Calculations on the gas-phase reaction AlBr3 → AlBr2 + Br with PBE0-D3(BJ) (remark: not checked against measurements) yield a ΔH_diss(298 K) of the bond of 395.5 kJ mol⁻¹ and a reaction entropy at 298 K and 1 bar of 142 J/(mol K). With r2SCAN-D4//PBE0-D3(BJ), we obtain for the gas-phase reaction IrCp(CO)(PMe3) → IrCp(PMe3) + CO (remark: not checked against measurements) a ΔH_diss(298 K) of the bond of 322.7 kJ mol⁻¹. Calculations on the gas-phase reaction WF5(NHtBu) → WF5 + NHtBu with ωB97M-V//PBE0-D3(BJ) (remark: not checked against measurements; unsure, as CCSD(T) disagrees) yield a ΔH_diss(298 K) of the bond of 303.4 kJ mol⁻¹, a reaction Gibbs free energy at 298 K and 1 bar of 241 kJ mol⁻¹, a reaction Gibbs free energy at 500 K and 1 bar of 197 kJ mol⁻¹ and a reaction Gibbs free energy at 700 K and 1 bar of 153 kJ mol⁻¹. With ωB97M-V//PBE0-D3(BJ), we obtain for the gas-phase reaction Mn(iPrCp)2 → Mn(iPrCp) + iPrCp (remark: not checked against measurements; the functionals disagree widely; a ground state's spin is unsure) a ΔH_diss(298 K) of the bond of 309.9 kJ mol⁻¹, a reaction Gibbs free energy at 298 K and 1 bar of 235 kJ mol⁻¹, a reaction Gibbs free energy at 500 K and 1 bar of 182 kJ mol⁻¹ and a reaction Gibbs free energy at 700 K and 1 bar of 129 kJ mol⁻¹. With CCSD(T)//PBE0-D3(BJ), we obtain for the gas-phase reaction Si(allyl)(OMe)3 → Si(OMe)3 + allyl (remark: not checked against measurements; the program warned about an electronic state) a ΔH_diss(298 K) of the bond of 341.1 kJ mol⁻¹. Calculations on the gas-phase reaction CdBr → Cd + Br with ωB97M(2)//PBE0-D3(BJ) yield a ΔH_diss(298 K) of the bond of 148.5 kJ mol⁻¹. With r2SCAN-D4//PBE0-D3(BJ), we obtain for the gas-phase reaction Ti(vinyl)Cl3 → TiCl3 + vinyl (remark: not checked against measurements) a ΔH_diss(298 K) of the bond of 254.8 kJ mol⁻¹. With r2SCAN-D4//PBE0-D3(BJ), we obtain for the gas-phase reaction Cu(OMe) → Cu + OMe (remark: not checked against measurements) a ΔH_diss(298 K) of the bond of 242.6 kJ mol⁻¹. Calculations on the gas-phase reaction GaMe2(NH2) → GaMe2 + NH2 with ωB97M-V//PBE0-D3(BJ) (remark: not checked against measurements) yield a ΔH_diss(298 K) of the bond of 390.3 kJ mol⁻¹, a reaction Gibbs free energy at 298 K and 1 bar of 344 kJ mol⁻¹, a reaction Gibbs free energy at 500 K and 1 bar of 312 kJ mol⁻¹ and a reaction Gibbs free energy at 700 K and 1 bar of 280 kJ mol⁻¹. With CCSD(T)//PBE0-D3(BJ), we obtain for the gas-phase reaction Mg(OiPr)2 → Mg(OiPr) + OiPr (remark: not checked against measurements) a ΔH_diss(298 K) of the bond of 407.6 kJ mol⁻¹. With CCSD(T)//PBE0-D3(BJ), we obtain for the gas-phase reaction SeMe(SiMe3) → SeMe + SiMe3 a ΔH_diss(298 K) of the bond of 332.5 kJ mol⁻¹. With ωB97M-V//PBE0-D3(BJ), we obtain for the gas-phase reaction Mo(NtBu)2H2 → Mo(NtBu)2H + H (remark: not checked against measurements) a ΔH_diss(298 K) of the bond of 301.2 kJ mol⁻¹, a reaction Gibbs free energy at 298 K and 1 bar of 264 kJ mol⁻¹, a reaction Gibbs free energy at 500 K and 1 bar of 239 kJ mol⁻¹ and a reaction Gibbs free energy at 700 K and 1 bar of 212 kJ mol⁻¹.